Calculated properties

formula, symmetry, case, method, remark, result
CsNaLiTaS4, "I-4, No. 82", at p = 2 GPa, r²SCAN, -, theoretical band gap 2.9 eV
Hf2TaC3, "P-3m1, No. 164", -, HSE, -, formation energy -1.0 eV per atom
Ca2Ag8ZnHg, "P-6m2, No. 187", -, PET-MAD-S 1.6 (machine-learned potential), -, bulk modulus 66 GPa
Cu2HgSiSe2Te2, "Fmm2, No. 42", -, PET-OMAD-S (machine-learned potential), -, lowest optical phonon at the zone centre (negative if imaginary) 26.54 cm⁻¹
VNi3Se4, "P-43m, No. 215", -, GGA-PBEsol, -, lowest optical phonon at the zone centre (negative if imaginary) 76.81 cm⁻¹
Na2InGaSe4, "I-42m, No. 121", -, PET-MAD-S 1.6 (machine-learned potential), -, bulk modulus 34 GPa
wurtzite boron nitride, -, uniaxial [11-20] strain of -3%, PET-OMat-S (machine-learned potential), -, "energy relative to the unstrained cell 15.43 meV/atom; uniaxial stress, positive in tension -28.50 GPa"
Ga2AsSb, "Cm, No. 8", uniaxial [100] strain of +3%, r²SCAN, without LO-TO splitting, highest zone-center phonon 247 cm⁻¹